First-principles data

SrAu2O4 (space group I41/a) by LDA → ΔE_f -1.4 eV/atom
monoclinic InSbSe3 (space group Cm), at 0.5 GPa by HSE06 → calculated E_g 1.4 eV; vs experiment: InSbSe3 (α, orthorhombic) at ambient pressure: band gap = 1.1 eV
tetragonal MgZn3O4 (space group I-42m) by PBEsol → length of lattice vector a 4.554 Å, lattice parameter c 9.104 Å, D_calc 5.003 g/cm³, average nearest-neighbor distance ⟨d_NN⟩ 1.969 Å, minimum first-shell distance around Mg 1.965 Å, longest Mg bond length in the first coordination shell 1.965 Å
monoclinic Ti2V2Si3Sn (space group Pm) by PBE → D(E) averaged from about 0.2 eV below to about 0.2 eV above E_F 0.742 states/eV per atom
YTaO4 (space group P21) by PBE → directionally averaged hole effective mass (harmonic mean) 1.868 m₀
orthorhombic ZrTi3O8 (space group Immm), +2% biaxial strain in the (001) plane by GFN1-xTB (tight binding) → average volume per atom 10 Å³/atom
SnGe2N4 (space group R3m) by PBE → length of lattice vector a 6.064 Å, lattice parameter c 15.02 Å, D_calc 6.667 g/cm³, average nearest-neighbor distance ⟨d_NN⟩ 2.003 Å
cubic PbGe (space group F-43m) by r²SCAN → D(E) averaged from about 0.2 eV below to about 0.2 eV above E_F 0.149 states/eV per atom
Sc5In2N7 (space group I4/mmm), -2.25% biaxial strain in the (001) plane by RPBE → calculated E_g^dir 0.200 eV
ζ-FeZn13, +1% biaxial strain in the (001) plane by LDA → D(E) averaged from about 0.4 eV below to about 0.4 eV above E_F 0.309 states/eV per atom, degree of spin polarisation around E_F -9.90 %, maximum local spin moment 0.586 Bohr magnetons
InAl5N3As3 (space group P3m1), at 8 GPa by PBE+D3(BJ) → length of lattice vector a 3.042 Å, lattice parameter c 22.18 Å, D_calc 4.824 g/cm³, average nearest-neighbor distance ⟨d_NN⟩ 2.045 Å, minimum first-shell distance around Al 1.783 Å, longest Al bond length in the first coordination shell 1.909 Å
tetragonal Ga2AlSbAs2 (space group I-4m2) by r²SCAN → directionally averaged hole effective mass (harmonic mean) 0.131 m₀